Simulation summary

AlGa<sub>3</sub>TeS<sub>2</sub>Se (Cm) was studied in LDA (remark: doubtful: it includes the strain energy of another functional's geometry), where its mixing enthalpy with respect to P3m1 AlGa<sub>3</sub>Te<sub>3</sub>Se and P3m1 AlGa<sub>3</sub>S<sub>3</sub>Se equals 17.53 meV/atom.